formula	system	functional	remark	activation energy with respect to the adsorbed reactant [eV]	E_TS − E(separated reactants) [eV]	energy barrier of the reverse step [eV]
clean Si(001)-2×1, with one Sb atom just under the site	reaction PH3(g) → PH2* + H* (dissociative adsorption) at the two atoms of one dimer (bare Si and bare Si), 2.36 nm² cell	rev-vdW-DF2//r2SCAN+rVV10	r2SCAN+rVV10 missed its lab check on barriers	0.76	-0.33	1.58